Simulation summary

Compound & Space group & Method & Result \\
\hline
YAgW₂O₈ & P2/c & DFT-r2SCAN & CBM effective mass 2.50 m_0 \\
CaNiIrP₂ & I4̄m2 & DFT-r2SCAN & interband part of Im ε(ω) at a photon energy of 3 eV 12; interband part of Im ε(ω) at a photon energy of 5 eV 6.9 \\
TaNb₆Pt & Amm2 & DFT-r2SCAN & volume-normalized absorption cross section of a small nanosphere in water (400–700 nm) 13 μm²/μm³; volume-normalized absorption cross section of a small nanosphere in water (700–1350 nm) 2.6 μm²/μm³ \\
C₁₇H₁₄ClCuN₅O₂ & P1̄ & r²SCAN+rVV10 & mean Bader effective charge QB of Cu 1.13 e; mean Bader effective charge QB of C 0.36 e; mean Bader effective charge QB of O -1.23 e; mean Bader effective charge QB of N -1.34 e; mean Bader effective charge QB of H 0.18 e; mean Bader effective charge QB of Cl -0.64 e \\